DFT results

ωB97X-D3(BJ) predicts that gaseous Mo(iPrCp)H (name: hydrido(isopropylcyclopentadienyl)molybdenum) (remark: a ground state's spin is unsure) has a shortest Mo-C distance (center to ligand) of 2.121 Å, a longest Mo-C distance (center to ligand) of 2.319 Å, a Mo-H distance (center to ligand) of 1.817 Å and a H-Mo-iPrCp angle of 160 degrees. DFT-r2SCAN gives polar orthorhombic (Pca21) Hf0.5Zr0.5O2 with Sc on 12.5% of the cation sites and compensating vacancies on 3.12% of the O sites (stress-free, one quasi-random Hf14Zr14Sc4O62 cell) (remark: not checked against measurements) a Hill bulk modulus of 202 GPa and a Hill shear modulus of 88 GPa. DFT-HSE06 gives a F dopant on an O site in monoclinic HfZrO4 (Pc) (ordered alloy, lowest-energy configuration for each charge state) (remark: the supercell may bias an open shell's anisotropy; not checked against measurements) a slope of the formation energy with tensile biaxial strain in the (001) plane (charge 0) of -25 meV/% and a slope of the formation energy with tensile strain under uniaxial stress along [100] (charge 0) of 5 meV/%. r²SCAN+rVV10 predicts that the reaction SiMe3(NMe2) → SiMe3* + NMe2* (SiMe3(NMe2) = (dimethylamino)trimethylsilane) on hydroxylated m-ZrO2(-111) with 4.5 × 10¹⁴ bridging OH/cm² (1.33 nm² periodic slab model) (remark: this method missed its lab check on barriers; includes a rearrangement of the surface; the saddle may be that of another motion) has an activation barrier (from the adsorbed state) of 1.27 eV. HSE06 on r²SCAN geometries gives an O atom (bonded to 1 Ga and 3 Zn; 3.77 Å from the defect) at interstitial H (charge -1; as H on metal; nearest metals Zn at 1.7 Å, Zn at 1.8 Å, Zn at 2.2 Å, Zn at 2.7 Å and Zn at 2.9 Å) in amorphous oxide with a metal composition of In:Ga:Zn = 1:1:4 (remark: such values missed their lab check; a learned potential made the glass; usually not the lowest form at this charge) a quadrupole coupling C_Q of ¹⁷O of -2.87 MHz. RPBE//r²SCAN+rVV10 predicts that the reaction N(surface) + 3/2 F2(g) → 3 F(surface) + 1/2 N2(g) on β-phase Si3N4(0001) surface carrying 6.0 fluorine atoms and 6.0 NH groups per nm² on which 0.7 nitrogen atoms per nm² have then been exchanged for 3 F apiece (in-plane supercell area: 1.50 nm2) (remark: not checked against measurements; a rebuilt layer, which a real surface needn't reach) has a mean reaction energy (from zero up to this coverage) of -9.40 eV. DFT-HSE06 predicts that a dangling bond of Si3≡C• type near the SiO2 interface with both polar faces of 4H-SiC (model 4) (distance from interface 2 0.9 Å, within 4H-SiC, (000-1) C-face in contact with SiO2) (remark: one site in one model; shallow levels aren't counted) has a stable charge with the Fermi level at the VBM of 4H-SiC of 0.00 e and a stable charge with the Fermi level at the CBM of 4H-SiC of -1 e. transition-state theory on optB88-vdW//r²SCAN+rVV10 predicts that the reaction Hf(MeCp)2Me(OMe) → C14H19HfO* + H* (by C-H scission; Hf(MeCp)2Me(OMe) = methoxo(methyl)bis(methylcyclopentadienyl)hafnium) at a full inhibitor layer of bis(dimethylamino)dimethylsilane (bound by SiMe2(NMe2)2 → SiC6H17N2* + ½ H2; 1.9 per nm²) on clean ruthenium (0001) surface (1.57 nm² slab cell, gas phase at 10 Pa) (remark: not checked against measurements; assumes that the H is carried off; the inhibitors move aside, over an unknown barrier; with estimated vibrations) has a log10 of the net rate per site in s⁻¹, ignoring competing reactions (150 °C) of -11.1, a log10 of the net rate per site in s⁻¹, ignoring competing reactions (250 °C) of -9.8 and a log10 of the net rate per site in s⁻¹, ignoring competing reactions (350 °C) of -8.9.